Calculated properties

| Crystal | Symmetry | System | Method | Remark | Result |
|---|---|---|---|---|---|
| Cl-substituted O site in an a-HfO2 stack with TiN(001) electrodes on both sides and 5.2 more O per square nanometre | - | 2.3 Å from the electrode's outer plane at interface 1, at a site bonded to 1 Hf + 1 Ti, 8.6×10¹³ per cm² | r2SCAN meta-GGA | one site in one model | Bader electron transfer from the defect to the electrode 0.36; shortest bond distance from the Cl atom, to a neighboring Ti 2.42 Å; Bader partial charge of Cl -0.70 e |
| a-SiO2 (4.1 OH/nm²) | - | reaction Ru(C6H6)(chd) → Ru(C6H6)* + chd (with further changes of bonds; Ru(C6H6)(chd) = (benzene)(1,3-cyclohexadiene)ruthenium), 1.45 nm² cell, gas at 10 Pa | transition-state theory on r²SCAN+rVV10 | this method missed its lab check on sticking probabilities; a lower path may exist; one patch of a glass that a learned potential made; other bonds change too; the products lie above the transition state; the slab has a lower form | activation energy of the reaction from the adsorbed state, from the local Arrhenius slope at 250 °C 1.52 eV; log10(A / s⁻¹) for the reaction from the adsorbed state at 250 °C 12.8; base-10 logarithm of the unimolecular rate constant from the adsorbed state in s⁻¹ at 250 °C -1.8; log10 of the reactive sticking probability at 250 °C -10.6 |
| Ca/Ti co-substituted wurtzite Al0.75Sc0.25N with cation-site fractions of 8.33% Ca and 8.33% Ti | - | stress-free, one quasi-random Al28Sc12Ti4Ca4N48 cell | r²SCAN+rVV10 | this method missed its lab check | thickness-extensional coupling factor squared, k_t² 18.1 % |
| reaction Al(N(CH3)2)Cl* → Al(N(CH3)2)* + Cl* on Al-terminated θ-CuAl2(001) | - | - | harmonic transition-state theory on RPBE//rev-vdW-DF2 | the surface itself rearranges | log10 of the forward rate constant in s⁻¹ at 200 °C 2.4; log10 of the forward rate constant in s⁻¹ at 300 °C 4.2; log10 of the forward rate constant in s⁻¹ at 400 °C 5.4; common logarithm of the rate constant of the back reaction in s⁻¹ per site, at 300 °C and unit coverages 7.9 |
| RuSi | #221 | interstitial fluorine diffusion, at the highest saddle for diffusion in three dimensions, F next to 1 Si and 2 Ru | r2SCAN meta-GGA | rough, from a coarse k-mesh | defect relaxation volume 16.4 Å^3 |
| Al | #225 | Si_Al–F_Al pair (with F off-center), 108-site supercell, 4.11 Å apart, on lattice sites 2.82 Å apart, sharing no host neighbours, F beside 3 Al | r2SCAN meta-GGA | - | shortest F-Al interatomic distance 1.95 Å; off-center displacement of F 1.53 Å |
| SF6 on hydroxyl-covered wurtzite ZnO (10-10) with μ1-OH, bridging OH and H2O densities of 3.0, 3.0 and 3.0 nm⁻², respectively | - | coverage 0.75 per nm², intact | rev-vdW-DF2//r²SCAN+rVV10 | not checked against measurements | energy of adsorption, negative when adsorption is favorable -0.22 eV |
| lone silver atom on a free-standing one-layer 1H-MoS2 membrane with one missing S atom in the top face | - | where it lands from above | r²SCAN+rVV10 | this method missed its lab check | height above the mid-plane of the sheet 2.11 Å |
| bare molybdenum(110) | - | reaction Hf(NMe2)4 → C8H23HfN4* + H* (by C-H scission; Hf(NMe2)4 = tetrakis(dimethylamido)hafnium) at a full inhibitor layer of butanethiol (bound by BuSH → C4H9S* + ½ H2; 5.9 per nm²), 1.54 nm² cell, gas at 10 Pa | transition-state theory on rev-vdW-DF2//r²SCAN+rVV10 | not checked against measurements; from a constrained structure, not a true saddle; the inhibitors move aside, over an unknown barrier; with estimated vibrations | activation energy of the reaction from the adsorbed state, from the local Arrhenius slope at 250 °C 6.20 eV; base-10 logarithm of the unimolecular rate constant from the adsorbed state in s⁻¹ at 250 °C -50.6; log10 of the reactive sticking probability at 250 °C -65.6 |
| the aqueous equilibrium [Co(H2O)6]²⁺ + C2H6O7P2²⁻ ⇌ [Co(C2H6O7P2)(H2O)4] + 2 H2O | - | ligand, in any protonation state: 1-hydroxyethane-1,1-diphosphonate | ωB97M-V/SMD//B3LYP-D4 with no outer waters | this method missed its lab check; the method's mean absolute error on like measurements is 8.1 log units | log10 K_assoc at T = 25 °C 13.8; ΔG° of reaction at 25 °C -79.0 kJ mol⁻¹ |
| zinc-blende GeSi | - | point defect Ca_Si, ordered model, charge -2, Ca relaxed off the site, no free-carrier scattering, 1e20 defects/cm³ | HSE06 (partly with r²SCAN force constants) + T-matrix and Boltzmann transport | the same calculation in r2SCAN missed its lab check on dopants that give free carriers; from a small supercell, whose images affect the defect strongly; the real, disordered material conducts heat much less well | kL (T = 300 K, boundary scattering length 20 nm) 6.69 W/(m K); kL (T = 300 K, boundary scattering length 100 nm) 11.8 W/(m K); kL (T = 300 K, boundary scattering length 1000 nm) 18.6 W/(m K) |
| Yb-doped wurtzite GaN with Yb on 8.33% of cation sites | - | stress-free, one quasi-random Ga44Yb4N48 cell | HSE06 hybrid DFT | not checked against measurements | open-circuit longitudinal sound velocity along the c axis 7.32 km/s |
| loss of one Cl atom from adsorbed RhCl2 to the Rh(211) surface, leaving RhCl* and Cl*, at a CO precoverage of 5.6 per nm² | - | 1.07 nm² cell | RPBE//rev-vdW-DF2 | - | activation barrier relative to the adsorbed reactant 0.52 eV; ETS − E(separately adsorbed products) 0.38 eV; ΔEa,app (covered − clean), with gas-phase reference states 1.31 eV |
| Ta-terminated rock-salt TaN(111) / MnP-type NiSi(010) junction | - | listed from the bottom up, matched at 10:3 surface cells, strained by up to 1.7%, each crystal's close-packed rows turned from the last one's by 7° | PBEsol with spin–orbit coupling + Landauer transport | the same calculation in r2SCAN missed its lab check on sharp joins of pure metals; an idealized interface; may not be converged; a lower structure may exist | AR 2.31 fΩ m²; average reflection probability for electrons incident from the lower TaN 81.9 %; mean R for electrons entering the interface from the upper NiSi 48.8 %; conductance per area from the Landauer formula 0.2836 ×10¹⁵ S/m² |
| melt-quenched amorphous InGaZnO4 (quench rate 3 K/ps) | - | Ga atom (bonded to 4 O at 1.81 to 1.92 Å), defect-free, quenched sample 3 | LAK on r²SCAN geometries | such values missed their lab check; a learned potential made the glass | ⁷¹Ga quadrupole coupling C_Q (eQV_zz/h) 16.5 MHz |
| the transition state of the gas-phase reaction RuO4 + Si(NH2)4 → RuO3(NHSi(NH2)3)(OH) | - | singlet path; second reactant: a molecular model of an amino group; surface modeled: silicon nitride | ωB97X-D3(BJ) | spin-contaminated | length of the breaking H–N bond 1.34 Å; MBO(H–N) for the breaking bond 0.37; length of the forming Ru–N bond 2.18 Å; forming-bond Ru-N Mayer BO 0.64; length of the forming H–O bond 1.16 Å; forming-bond H-O Mayer BO 0.57 |
| amorphous In-Ga-Zn-O (In:Ga:Zn = 5:1:6) | - | In atom (bonded to 5 O; 3.97 Å from the defect) at an O vacancy holding one H (charge -1; as H on metal; the missing O was bonded to 1 In, 1 Ga and 2 Zn; nearest metals Zn at 1.9 Å, Ga at 1.9 Å, In at 2.2 Å, Zn at 2.3 Å and Zn at 3.4 Å) | r2SCAN meta-GGA | not checked against measurements; a learned potential made the glass; it may ionize in a larger cell; metals trap two of the electrons, and in HSE06 such forms are almost never as stable as charge +1; without the cell's charged background, about 0.2 eV higher per unit of positive charge; with the core hole its sign may differ | initial-state ΔBE(In 1s) vs. the In mean in the defect-free film 0.70 eV; In 1s binding energy shift in the initial-state approximation, relative to the same atom without the defect -0.20 eV |
| amorphous WO3 with an OH density of 4.1 nm⁻², as a model of native W oxide | - | reaction O-H* + HfCl4 → O-HfCl3* + HCl at a full inhibitor layer of acetic acid (bound by AcOH + OH* → C2H3O2* + H2O; 3.4 per nm²), less one molecule per cell,, 1.46 nm² cell, gas at 10 Pa | transition-state theory on rev-vdW-DF2//r²SCAN+rVV10 | not checked against measurements; one patch of a glass that a learned potential made; with estimated vibrations | decadic logarithm of the reverse reaction rate constant, k in s⁻¹, at 250 °C 12.4; log10 of the reactive sticking probability at 250 °C -1.8 |
| O-site F in amorphous In-Zn mixed oxide ([In]:[Zn] = 5:1) | - | at an O site originally bonded to Zn at 1.93 Å, In at 2.10 Å, In at 2.14 Å, Fermi level at the conduction band minimum, against ½F2 and ½O2 | DD-PBE0 | a learned potential made the glass; not checked against measurements; one site in one model; the ion has left its site, so it's more like an interstitial near a neutral vacancy; includes a lasting rearrangement of the glass | E^f (q = -1) 0.18 eV |
| 4H-SiC | #186 | Ti_Si-C_Si, 4H polytype, charge 0, C1 symmetry, local vibrational mode: the 2nd highest of 5 found about its light atoms, mostly of atoms other than the defect's C, in a phonon gap | r2SCAN meta-GGA | the defect has a further local mode, which wasn't calculated | proportion of the vibrational mode's kinetic energy localised on one carbon atom 1.66 Å from the defect's carbon 0.23; fraction of the mode's kinetic energy on a nearby C atom 0.19; proportion of the vibrational mode's kinetic energy localised on one carbon atom 1.69 Å from the defect's carbon 0.10; proportion of the vibrational mode's kinetic energy localised on one carbon atom 1.63 Å from the defect's carbon 0.08; proportion of the vibrational mode's kinetic energy localised on one carbon atom 1.70 Å from the defect's carbon 0.04; fraction of the mode's kinetic energy on a nearby Ti atom 0.02 |
| single Mo adatom on Ni-substituted Cu(111) (Ni in 1/4 of the top layer) | - | - | RPBE | not checked against measurements; the added element's arrangement is assumed | lowest hopping diffusion barrier 0.417 eV |
| Mo(NtBu)2(NMe2)2 adsorbed on β-Si3N4(0001) with 6.0 F and 6.0 NH per nm² | - | coverage 0.67 per nm², intact | r²SCAN+rVV10 | - | surface deformation energy 0.01 eV; adsorbate distortion energy 0.04 eV; E_int between the deformed adsorbate and surface -0.80 eV; adsorption energy contribution from nonlocal vdW correlation -0.65 eV |
| Si(110) slab with the remaining surface sites capped by H atoms | - | reaction SiH2CH3* + H* → SiH2* + CH4(g) (elimination from an adsorbed fragment; the group's CH3 leaves with the other site's H) at two bonded surface atoms (Si-SiH2CH3 and Si-H), 1.25 nm² cell | rev-vdW-DF2//r²SCAN+rVV10 | not checked against measurements | reaction energy (to the separated products, at the best site found) 1.38 eV |
| H2O/H-diamond(111) adsorption system (one H per top C atom) | - | coverage 1.14 per nm², intact | RPA+rSE@PBEsol//r²SCAN+rVV10 | not checked against measurements | energy of adsorption, negative when adsorption is favorable -0.11 eV |
| Mg/Ti co-substituted wurtzite AlN with cation-site fractions of 8.33% Mg and 8.33% Ti | - | stress-free, one quasi-random Al40Mg4Ti4N48 cell, single domain | r²SCAN+rVV10 | this method missed its lab check | 33 component of the piezoelectric strain tensor d 8.1 pm/V; 31 component of the piezoelectric strain tensor d -3.0 pm/V; 15 component of the piezoelectric strain tensor d -2.4 pm/V; d33,f of a substrate-clamped film along the c axis 5.88 pm/V |
| amorphous In-Zn oxide (In:Zn = 1:5) | - | Zn atom (bonded to 4 O; 3.62 Å from the defect) at an O vacancy (charge 0; the missing O was bonded to 4 Zn; nearest metals Zn at 1.4 Å, Zn at 1.7 Å, Zn at 2.1 Å, Zn at 2.5 Å and Zn at 3.6 Å) | LAK on r²SCAN geometries | such values missed their lab check; a learned potential made the glass | ⁶⁷Zn quadrupole coupling C_Q (eQV_zz/h) 19.0 MHz |
| clean (-111)-oriented monoclinic HfO2 surface | - | N atom (bonded to N) of intact adsorbed N2O, coverage 0.76 per nm² | HSE06 ΔSCF on r²SCAN+rVV10 geometries | not checked against measurements; less sure, as electrons probably drifted into a level that the hole pulls down | ΔEB(N 1s) relative to N-bound N in N2O gas -0.81 eV |
| reaction Al(N(CH3)2)2(CH3O)* → Al(N(CH3)2)(CH3O)* + N(CH3)2* on Al-terminated Al3Ta(110) | - | - | rev-vdW-DF2 | this method puts whole depositions too far uphill | reaction energy at infinite separation of the adsorbed species 0.53 eV |
| polar o-ZrO2 with 6.25% of the cations replaced by La and 1.56% of the O sites left vacant as compensation | - | (111) film at 0% biaxial strain, one quasi-random Zr30La2O63 cell, single domain, axis 1 the long one and 3 along the polarization as counted from fluorite | r2SCAN meta-GGA | not checked against measurements | out-of-plane d33,f of a substrate-clamped film -3.88 pm/V |
| the gas-phase ion-pair formation e⁻ + CrF4 → CrF3⁺ + F⁻ + e⁻ | - | - | CCSD(T)//ωB97X-D3(BJ) | not checked against measurements; some of this molecule's thresholds have a large triples correction | thermodynamic energy threshold E_thr at 0 K 11.93 eV |
| freestanding Hf0.5Zr0.5O2 membrane with (-111) faces and 5 cation layers, derived from the monoclinic P21/c polymorph | - | Hf and Zr in alternate planes, with 1 × (O replaced by 2 Cl) on each face per 44 Å² cell | r²SCAN+rVV10 | not checked against measurements | specific surface energy (mean of both faces, relative to the crystal and free HCl and H2O at 0 K) 0.61 J/m^2; energy with respect to the bulk monoclinic (P21/c) phase and isolated HCl and H2O molecules at 0 K 168.6 meV per cation; substitution energy per O replaced with 2 Cl, relative to the clean slab, with HCl as reactant and H2O as by-product (negative if exothermic) -2.235 eV; vacuum-level difference ΔE_vac between the two sides (absolute value) 0.03 eV; IP − IP_bare (each from the bulk valence band edge and averaged over both faces) 0.84 eV |
| reaction CH3C(C)CH* → CH3CC* + CH* on Al-terminated γ-TiAl(110) | - | - | rev-vdW-DF2 | - | TS bond distance of the cleaving C–C bond 2.03 Å; absolute value of the transition-state imaginary frequency, frozen slab 370 cm-1; Bader charge on the adsorbate in the transition state (net) -3.68 e; ZPE difference between transition state and initial state -0.08 eV |